formula	case	theory	theoretical Kane energy of the transition across the least direct gap [eV]
chalcopyrite SnBeAs2	gap: HSE06, wavelength: 1550, thickness: 500	DFT-r2SCAN	0.00